At the rev-vdW-DF2 level, CH2C(O)CHCC adsorbed on Rh(100) shows a shortest C-Rh distance (adsorbate C, surface Rh) of 1.98 Å, a shortest O-Rh distance (adsorbate O, surface Rh) of 2.02 Å, a max. C-C bond length (adsorbate) of 1.49 Å, a largest C-H bond length inside the adsorbate of 1.10 Å and a d_C–O of the adsorbed species of 1.32 Å.